Calculated properties

## Er4Ni3Si (Pmm2)
r²SCAN results
density ρ: 9.17 g cm⁻³
formation energy ΔE_cp relative to the most competing phases: 30 meV atom⁻¹
N(E_F): 0.63 per eV per atom

## NiZr2N2 (I4/mmm)
GGA-PBEsol results
density ρ: 7.55 g cm⁻³
formation energy ΔE_cp relative to the most competing phases: -4 meV atom⁻¹
N(E_F): 0.42 per eV per atom